Computed values

Q: What does r2SCAN give for TiNb3Ga2 [Cmmm, #65]?
A: The ε_2 at 0.5 eV excluding the intraband (Drude) term is 89, the ε_2 at 0.75 eV excluding the intraband (Drude) term is 57, the ε_2 at 1 eV excluding the intraband (Drude) term is 47, the ε_2 at 1.25 eV excluding the intraband (Drude) term is 36, the ε_2 at 1.5 eV excluding the intraband (Drude) term is 29 and the ε_2 at 2 eV excluding the intraband (Drude) term is 22.

Task: estimate the r2SCAN result for La5RuIn [P4/mmm].
Answer: ε_2 at 0.5 eV excluding the intraband (Drude) term 85, ε_2 at 0.75 eV excluding the intraband (Drude) term 50, ε_2 at 1 eV excluding the intraband (Drude) term 38, ε_2 at 1.25 eV excluding the intraband (Drude) term 36, ε_2 at 1.5 eV excluding the intraband (Drude) term 28 and ε_2 at 2 eV excluding the intraband (Drude) term 20